DFT results

* ordered Sn0.4Ge0.3Si0.3 [Cm], neutral Sn vacancy (V_Sn) (next to 4 Ge), 30-atom cell, μi = μi(pure element): PET-OMat-S+D3(BJ) (machine-learned potential) E_f -0.26 eV
* Mg2Pt3Ga2 [R-3m], neutral Pt-on-Mg antisite, 28-atom cell, from the pure elements: PET-OMat-S (machine-learned potential) E_f 1.05 eV
* Lu2AlNbO7 [Cm], neutral O vacancy (V_O) (site 3 of 5), 33-atom cell, μi = μi(pure element): DFT-r2SCAN E_f 6.39 eV
* ordered ReSe0.5Te1.5 [P-1], neutral Te self-interstitial (Te_i), 36-atom cell, μi = μi(pure element): DFT-r2SCAN (remark: doubtful: it includes the strain energy of another functional's geometry) E_f 3.17 eV
* MgLa2Au3Ga4 [P-4m2], neutral C at an interstitial site (C_i), 30-atom cell, μi = μi(pure element): PET-MAD-S 1.6 (machine-learned potential) E_f 1.98 eV
* TiNb3C2N2 [I4/mmm], neutral N interstitial, 32-atom cell, from the pure elements: DFT-r2SCAN E_f 3.32 eV
* 4H-GeC, neutral Ge antisite on the C site (Ge_C) (site 1 of 2), 32-atom simulation cell, C-rich chemical potentials: DFT-PBEsol E_f 2.26 eV
* Pt4S2Se3Te3 [Pm], neutral Se vacancy (site 1 of 3), 24-atom cell, from the pure elements: DFT (LDA) (remark: doubtful: it includes the strain energy of another functional's geometry) E_f 1.89 eV
* Sc4SbS2 [P21/m], neutral Sb vacancy (V_Sb), 28-atom cell, μi = μi(pure element): DFT-PBEsol (remark: doubtful: it relaxed to a cell whose proportions differ from the given one's by over 8%) E_f 3.31 eV
* InAl5N3As3 [Cm], neutral N vacancy (V_N) (next to 4 Al), 36-atom cell, μi = μi(pure element): r2SCAN+D3(BJ) (remark: doubtful: it includes the strain energy of another functional's geometry) E_f 2.88 eV
* CaAu7 [Fm-3m], neutral Ca vacancy (V_Ca), 32-atom simulation cell, Au-rich chemical potentials: DFT-r2SCAN (remark: doubtful) E_f 0.22 eV
* SnGe4Si [P1], neutral Ge antisite on the Si site (Ge_Si) (next to 2 Ge and 2 Sn), 24-atom cell, μi = μi(pure element): PET-OMat-S (machine-learned potential) E_f -0.11 eV
* BaLaAgS3 [C2/m], neutral Ag vacancy (V_Ag), 36-atom cell, μi = μi(pure element): DFT-PBEsol E_f 0.83 eV
* Y5Pt2Ag [I4/mcm], neutral Pt vacancy (V_Pt), 32-atom cell, μi = μi(pure element): PET-OMat-S (machine-learned potential) E_f 3.23 eV
* ZnIn2SnO6 [R3], neutral Zn antisite on the In site (Zn_In) (site 1 of 2), 40-atom cell, μi = μi(pure element): DFT-HSE06 (remark: doubtful: it includes the strain energy of another functional's geometry) E_f 3.21 eV
* Ga4Al4As7Sb [Cm], neutral As vacancy (V_As) (site 3 of 7), 32-atom cell, μi = μi(pure element): DFT-HSE06 (remark: doubtful: it includes the strain energy of another functional's geometry) E_f 4.14 eV